Calculated properties

Crystal  Space group  Theory  Remark  Structural energy difference ΔE relative to the fcc phase [meV atom⁻¹]
Kr  Im$\bar{3}$m  vdW-DF3-opt1  -  6.99
Xe  P6$_3$/mmc  MS0  doubtful: it includes the strain energy of another functional's geometry  -0.26
Rn  Im-3m  r2SCAN+D3(BJ)  -  8.90
bcc Ar  -  LDA (VWN)  doubtful: it includes the strain energy of another functional's geometry  2.35
body-centered cubic Ru  -  MACE-MPA-0 (machine-learned potential)  -  507.2